Calculated properties

Compound; Case; Theory; Remark; ¹H isotropic hyperfine coupling constant [MHz]; ¹H HFCC (smallest-magnitude principal component) [MHz]; Middle eigenvalue of the ¹H hyperfine matrix (ordered by magnitude) [MHz]; ¹H A-tensor principal value (largest by absolute value) [MHz]
amorphous-phase InGaZnO₄; "H atom (neighbours Zn at 1.80 Å (which has 4 O); nearest O at 2.31 and 2.42 Å) with the most spin in its sphere at interstitial H (charge 0; as H on metal; nearest metals Zn at 1.8 Å, Ga at 2.5 Å, Ga at 2.6 Å, Ga at 2.8 Å and Zn at 2.9 Å)"; HSE06 on r2SCAN geometries; "a learned potential made the glass; the structure isn't a minimum in HSE06; this form is never the stable one in HSE06"; 1120; 1118; 1120; 1123